## Zr2ON2 (No. 73)
DFT-r2SCAN results
energy of formation: -2.40 eV/atom